{"formula": "CaPd3Bi", "sg": "Imma", "case": "neutral point defect Pd_Bi, cell size N_atoms = 30", "xc": "GGA-PBEsol", "D(E) averaged from about 0.4 eV below to about 0.4 eV above E_F [states/eV per atom]": 0.539}
{"formula": "In6GaBi", "sg": "P4/mmm", "case": "neutral Ga interstitial, 32-atom cell", "xc": "GGA-PBEsol", "D(E) averaged from about 0.4 eV below to about 0.4 eV above E_F [states/eV per atom]": 0.454}
{"formula": "Hf4ZnAlN2", "sg": "P-6m2", "case": "neutral point defect V_Al, cell size N_atoms = 32", "xc": "HSE06", "D(E) averaged from about 0.4 eV below to about 0.4 eV above E_F [states/eV per atom]": 0.338}
{"formula": "Pt3Pd3Zn", "sg": "P63/m", "case": "neutral point defect Pt_Zn, cell size N_atoms = 28", "xc": "GGA-PBEsol", "D(E) averaged from about 0.4 eV below to about 0.4 eV above E_F [states/eV per atom]": 1.339}
{"formula": "InAlBSb3", "sg": "Imm2", "case": "neutral Al vacancy, 30-atom cell", "xc": "r²SCAN", "D(E) averaged from about 0.4 eV below to about 0.4 eV above E_F [states/eV per atom]": 0.239}
{"formula": "rutile-type iridium oxide", "xc": "HSE06", "D(E) averaged from about 0.4 eV below to about 0.4 eV above E_F [states/eV per atom]": 0.383}
{"formula": "V3Mo4", "sg": "R-3", "case": "point defect W_Mo (next to 2 Mo and 6 V), on 1 of 16 sublattice sites", "xc": "r²SCAN", "D(E) averaged from about 0.4 eV below to about 0.4 eV above E_F [states/eV per atom]": 0.722}
{"formula": "Sr2Au3Al6", "sg": "P31m", "case": "Ca substituting for Sr, 1 in 6", "xc": "r²SCAN", "D(E) averaged from about 0.4 eV below to about 0.4 eV above E_F [states/eV per atom]": 0.381}
{"formula": "HfTiN", "sg": "P3m1", "xc": "AM05", "D(E) averaged from about 0.4 eV below to about 0.4 eV above E_F [states/eV per atom]": 0.773}
{"formula": "Y2TeS", "sg": "R3m", "xc": "r²SCAN+SOC", "remark": "doubtful: the average over energy may be far from the value at the Fermi level itself, and can even change the other way", "D(E) averaged from about 0.4 eV below to about 0.4 eV above E_F [states/eV per atom]": 0.291}
{"formula": "BaAu4In6", "sg": "P-6m2", "xc": "GGA-PBEsol", "remark": "doubtful", "D(E) averaged from about 0.4 eV below to about 0.4 eV above E_F [states/eV per atom]": 0.383}
{"formula": "La2NiGa8", "sg": "Cmmm", "case": "point defect Zn_Ga (site 2 of 3), on 1 of 24 sublattice sites", "xc": "HSE06", "D(E) averaged from about 0.4 eV below to about 0.4 eV above E_F [states/eV per atom]": 0.319}
{"formula": "SrPd2SnP", "sg": "Fmm2", "xc": "r²SCAN", "D(E) averaged from about 0.4 eV below to about 0.4 eV above E_F [states/eV per atom]": 0.429}
{"formula": "La2Ru5Si4", "sg": "Fmmm", "xc": "rSCAN", "D(E) averaged from about 0.4 eV below to about 0.4 eV above E_F [states/eV per atom]": 0.312}
{"formula": "NbPd2Al3", "sg": "P4/mmm", "case": "point defect Hf_Nb, on 1 of 4 sublattice sites", "xc": "HSE06", "D(E) averaged from about 0.4 eV below to about 0.4 eV above E_F [states/eV per atom]": 0.293}
{"formula": "magnesium silicide", "sg": "Pnma", "xc": "r²SCAN", "D(E) averaged from about 0.4 eV below to about 0.4 eV above E_F [states/eV per atom]": 0.161}